| Formula | Space group | System | Theory | Remark | ΔE_sub [eV] |
|---|---|---|---|---|---|
| Sr2AsF | P4/mmm | Te substituting for As, under -3% of biaxial strain in the (001) plane (on the ordered crystal's own axes), 1 in 8 | DFT (PBEsol) | - | -0.07 |
| orthorhombic Ta₂O₅ | Pbam, orthorhombic | chlorine-on-oxygen substitution (site 1 of 3), 1 in 20 | DFT (PBE) | doubtful: it includes the strain energy of another functional's geometry | 3.56 |
| Ge2Si3 | P-1 | As substituting for Si (next to 3 Ge and 1 Si), 1 in 18 | PET-MAD-S 1.6 (machine-learned potential) | - | 0.30 |
| Pt2SSe3 | P3m1 | Sb substituting for S, 1 in 4 | DFT-LDA | doubtful: it includes the strain energy of another functional's geometry | 0.23 |
| Tl6Sb5Bi | P-4m2 | Pb substituting for Tl (site 2 of 3), 1 in 12 | PET-OMAD-S (machine-learned potential) | - | 0.04 |
| rhombohedral HgSiN₂ | R3m, rhombohedral | indium-on-silicon substitution, 1 in 7 | PET-OMat-S (machine-learned potential) | - | 1.27 |
| SrAg2Si2 | I4/mmm | As substituting for Si, 1 in 10 | DFT (PBE) | - | -0.63 |
| ScTiN2 | P4/mmm | Pb substituting for Sc, 1 in 8 | r2SCAN meta-GGA | - | 9.18 |
| orthorhombic SnSiO₄ | Cmmm, orthorhombic | chlorine-on-oxygen substitution (4-fold site), 1 in 16 | r²SCAN+rVV10 | doubtful: it includes the strain energy of another functional's geometry | 4.13 |
| orthorhombic GeSi₃O₈ | Immm, orthorhombic | iron-on-silicon substitution (site 2 of 2), 1 in 9 | DFT (PBE) | - | 4.34 |
| cubic CdLi | Fd3̄m, cubic | gallium-on-lithium substitution, 1 in 16 | DFT (PBEsol) | doubtful: it includes the strain energy of another functional's geometry | 0.29 |
| trigonal Y₂LaN₃ | P3̄m1, trigonal | oxygen-on-nitrogen substitution (next to 3 La and 3 Y), 1 in 12 | DFT (PBEsol) | - | -3.70 |